Computed values

Calculations on an ordered monolayer of the carboxylic acid C7H6O2 (R-COOH → RCOO* + H*, R = phenyl, H* on a surface anion) on clean monoclinic HfO2(-111) (molecules packed at 2.29 per nm², 1 to a cell) with r²SCAN+rVV10 on rev-vdW-DF2 geometries (remark: not checked against measurements) yield a grafting energy per molecule from the vapour onto the ungrafted surface (favourable when negative) of -3.06 eV.
With HSE06 on r²SCAN geometries, we obtain for a Ga atom (bonded to 4 O; 3.84 Å from the defect) at interstitial H (charge +1; as a hydroxyl; nearest metals Zn at 2.5 Å, In at 2.5 Å, Zn at 2.7 Å, In at 2.8 Å and Ga at 3.5 Å) in amorphous InGaZnO_x (In/Ga/Zn molar ratio 3/1/2) (remark: such values missed their lab check; a learned potential made the glass; includes a lasting rearrangement of the glass) a ⁷¹Ga quadrupole coupling constant (C_Q) of -19.4 MHz.
With rev-vdW-DF2, we obtain for Cl loss from SiCl4* to give SiCl3* and Cl* on the Si-terminated (111) facet of C54-type TiSi2 already carrying 8.8 Si adatoms per nm² (surface cell area 1.36 nm²) (remark: this method missed its lab check on clean surfaces' barriers; DFT didn't follow the whole path; it binds differently on the clean surface) a coverage-induced shift of the transition-state energy from its clean-surface value, both relative to the gas phase of 0.02 eV.
Calculations on a P–C defect pair (P(Si)–C(i)) in 4H-silicon carbide (4H, q = -1, Si site (4 × C at 1.89–1.90 Å)) with DFT-r2SCAN yield a Bader charge of one Si atom 2.7 Å from the defect center of 2.78 e, a Bader charge of one Si atom 2.8 Å from the defect center of 2.77 e, a Bader charge of one Si atom 3.1 Å from the defect center of 2.76 e, a q_Bader(Si) averaged over 2 atoms 3.2 Å from the defect center of 2.76 e, a q_Bader(C) averaged over 2 atoms 3.2 Å from the defect center of -2.72 e and a q_Bader(Si) averaged over 2 atoms 3.6 Å from the defect center of 2.74 e.
Calculations on Ta in place of one Ir atom 4.6 Å below the stepped Ir(211) surface with BEEF-vdW on rescaled rev-vdW-DF2 geometries (remark: the same calculation in rev-vdW-DF2 missed its lab check on pure metals) yield a substitutional formation energy E_form (Ta supplied by solid tantalum, Ir removed to solid iridium) of -1.98 eV.
With DFT-r2SCAN, we obtain for a vacancy–H defect pair (Vac(Zr)–H(i)) in HfZrO4 (HZO) (Pc, no. 7) (polar orthorhombic phase, Hf and Zr in alternate (001) planes, charge -1, C1 symmetry, atom: the defect's H, with 1 O as neighbours) a highest single-atom vibrational wavenumber with all other atoms frozen of 3427 cm^-1, a middle principal Einstein frequency of the atom with the rest of the lattice held fixed of 995 cm^-1 and an Einstein-oscillator wavenumber ν̃_E for one atom vibrating along its axis of smallest force constant in an otherwise rigid lattice of 546 cm^-1.
With DFT-r2SCAN, we obtain for Ag diffusion by exchange with a vacancy in HfN (hafnium nitride) (Fm-3m, no. 225) (replacing nitrogen, with a nitrogen-site vacancy as its partner) a net Bader charge of the Ag atom in the transition state of -1.22 e, a μ(Ag) at the transition state of 0.0 Bohr magnetons, a saddle-point relaxation volume of 23.0 Å^3, a shortest Ag–N separation in the transition-state geometry of 2.13 Å and a shortest Ag–Hf separation in the transition-state geometry of 2.48 Å.
With B2GP-PLYP-D3(BJ)//ωB97X-D3(BJ), we obtain for the process e⁻ + P(SH)2 → P(SH)⁻ + SH (DEA, gas phase) (remark: not checked against measurements) a thermochemical threshold Eth(0 K) of 1.44 eV.